First-principles data

CsK3BeBi2 (space group R3m) by PBEsol -> theoretical band gap 0.64 eV
beryllium cadmium selenide (BeCdSe2) (space group I-42d) by PBEsol -> theoretical band gap 1.79 eV
PbZn4S4Te (space group R3m) by PBEsol -> theoretical band gap 0.00 eV
Ta-Nb-Rh-In compound Ta3NbRh4In2 (space group Amm2), (010) plane strained biaxially by +0.8% by HSE06 -> theoretical band gap 0.00 eV
Mo-Ru-Al compound Mo2RuAl (space group P4mm), in the unit cell of Mo2RuCu by r2SCAN+D3(BJ)-ATM -> theoretical band gap 0.00 eV
strontium hafnium sulfide (Sr2HfS4) (space group Pbam) by QSGW -> theoretical band gap 3.06 eV
kesterite Cu2ZnSnSe4 (space group I-4), at 1.5 GPa by PBEsol -> theoretical band gap 0.00 eV; vs measured: Cu2ZnSnSe4 (I-4) at ambient pressure: band gap 1.0 eV (direct)
scandium bismuth sulfide (ScBiS3) (space group R3c) by r2SCANh -> theoretical band gap 2.47 eV
ordered Sr1.5Ca0.5Li (space group P4/mmm) by HSE06 -> theoretical band gap 0.00 eV
zirconium titanium platinum silicide (ZrTiPt2Si2) (space group P-4m2), (100) plane strained biaxially by -0.8% by B1WC -> theoretical band gap 1.88 eV
sanmartinite (ZnWO4) by DSH -> theoretical band gap 5.41 eV
rhenium cobalt germanide (ReCoGe) (space group P6_3/mmc) by r²SCAN -> theoretical band gap 0.00 eV
wurtzite BP, +3% [11-20] uniaxial strain by evGW@r2SCAN -> theoretical band gap 1.53 eV; vs measured: unstrained BP (F-43m): band gap 2.1 eV
ordered GeS0.8Te0.2 (space group I-4m2) by HSE06 (remark: doubtful: it relaxed to a cell whose proportions differ from the given one's by over 8%) -> theoretical band gap 0.00 eV
calcium tin selenide (CaSn3Se4) (space group Cmmm) by HSE06 -> theoretical band gap 0.00 eV
Rb2TeO2F4 (space group I4/m) by LDA -> theoretical band gap 3.37 eV